With DD-r2SCAN, we obtain for a vacancy–La defect pair (Va_O–La_Hf) in m-hafnium oxide (on the O site with 3 Hf neighbours at a mean 2.08 Å, net spin 1 μB at charge +2 and 0 μB at charge +1) (remark: such values missed their lab check) an effective phonon energy ħΩ in charge state +2, along the +2/+1 configuration coordinate of 25 meV, a reorganisation energy λ for q = +1, starting at the q = +2 equilibrium geometry of 1.50 eV, a Huang–Rhys factor for lattice relaxation after the charge-state change +2 → +1, evaluated in charge state +1 of 44, an effective phonon energy ħΩ in charge state +1, along the +2/+1 configuration coordinate of 30 meV and a PL FWHM (0 K, electron capture, initial charge +2) of 0.56 eV.